Simulation summary

Compound & Space group & Method & Result \\
\hline
CrNiRh2 & P4/mmm & r2SCAN & absorptive part of the interband relative permittivity at 0.5 eV 76; absorptive part of the interband relative permittivity at 0.75 eV 47; absorptive part of the interband relative permittivity at 1 eV 38; absorptive part of the interband relative permittivity at 1.25 eV 38; absorptive part of the interband relative permittivity at 1.5 eV 37; absorptive part of the interband relative permittivity at 2 eV 42 \\
GdMo2Al4 & I4/mmm & r2SCAN & absorptive part of the interband relative permittivity at 3 eV 13; absorptive part of the interband relative permittivity at 5 eV 12 \\
Ag3Au3Al2 & P-62m & r2SCAN & absorptive part of the interband relative permittivity at 0.5 eV 73; absorptive part of the interband relative permittivity at 0.75 eV 49; absorptive part of the interband relative permittivity at 1 eV 39; absorptive part of the interband relative permittivity at 1.25 eV 39; absorptive part of the interband relative permittivity at 1.5 eV 27; absorptive part of the interband relative permittivity at 2 eV 21 \\
La2Ru & Pnma & r2SCAN & absorptive part of the interband relative permittivity at 0.5 eV 55; absorptive part of the interband relative permittivity at 0.75 eV 33; absorptive part of the interband relative permittivity at 1 eV 26; absorptive part of the interband relative permittivity at 1.25 eV 24; absorptive part of the interband relative permittivity at 1.5 eV 24; absorptive part of the interband relative permittivity at 2 eV 20 \\
LaRhGeN & P4/nmm & r2SCAN & absorptive part of the interband relative permittivity at 3 eV 10; absorptive part of the interband relative permittivity at 5 eV 7.2 \\
Rb3Hg4F12 & Im-3 & r2SCAN & absorptive part of the interband relative permittivity at 3 eV 0.01; absorptive part of the interband relative permittivity at 5 eV 3.0 \\
CaCu2P2 & I4/mmm & r2SCAN & absorptive part of the interband relative permittivity at 0.5 eV 7.1; absorptive part of the interband relative permittivity at 0.75 eV 4.8; absorptive part of the interband relative permittivity at 1 eV 7.9; absorptive part of the interband relative permittivity at 1.25 eV 8.1; absorptive part of the interband relative permittivity at 1.5 eV 10; absorptive part of the interband relative permittivity at 2 eV 14 \\
Hf3Pt4Zn2 & C2/m & r2SCAN & absorptive part of the interband relative permittivity at 0.5 eV 67; absorptive part of the interband relative permittivity at 0.75 eV 47; absorptive part of the interband relative permittivity at 1 eV 37; absorptive part of the interband relative permittivity at 1.25 eV 31; absorptive part of the interband relative permittivity at 1.5 eV 25; absorptive part of the interband relative permittivity at 2 eV 15 \\
Sc3Pd2Ga7 & Cmmm & r2SCAN & absorptive part of the interband relative permittivity at 0.5 eV 48; absorptive part of the interband relative permittivity at 0.75 eV 47; absorptive part of the interband relative permittivity at 1 eV 38; absorptive part of the interband relative permittivity at 1.25 eV 33; absorptive part of the interband relative permittivity at 1.5 eV 31; absorptive part of the interband relative permittivity at 2 eV 21 \\
NdPdGa & Pnma & r2SCAN & absorptive part of the interband relative permittivity at 3 eV 9.9; absorptive part of the interband relative permittivity at 5 eV 7.2 \\
Zr8CuAl2 & P4/mmm & r2SCAN & absorptive part of the interband relative permittivity at 3 eV 15; absorptive part of the interband relative permittivity at 5 eV 6.9 \\
BaAgSb2 & P4/nmm & r2SCAN+rVV10 & absorptive part of the interband relative permittivity at 3 eV 8.8; absorptive part of the interband relative permittivity at 5 eV 8.4 \\
Ca2Ni2In & C2/c & r2SCAN & absorptive part of the interband relative permittivity at 0.5 eV 75; absorptive part of the interband relative permittivity at 0.75 eV 52; absorptive part of the interband relative permittivity at 1 eV 34; absorptive part of the interband relative permittivity at 1.25 eV 31; absorptive part of the interband relative permittivity at 1.5 eV 22; absorptive part of the interband relative permittivity at 2 eV 15 \\
half-Heusler MnIrSb & F-43m & r2SCAN & absorptive part of the interband relative permittivity at 3 eV 14; absorptive part of the interband relative permittivity at 5 eV 8.0 \\
TaMnCo4 & F-43m & r2SCAN & absorptive part of the interband relative permittivity at 3 eV 17; absorptive part of the interband relative permittivity at 5 eV 9.8 \\
LaZrPd4Al2 & P-6m2 & r2SCAN & absorptive part of the interband relative permittivity at 0.5 eV 71; absorptive part of the interband relative permittivity at 0.75 eV 32; absorptive part of the interband relative permittivity at 1 eV 23; absorptive part of the interband relative permittivity at 1.25 eV 16; absorptive part of the interband relative permittivity at 1.5 eV 12; absorptive part of the interband relative permittivity at 2 eV 11 \\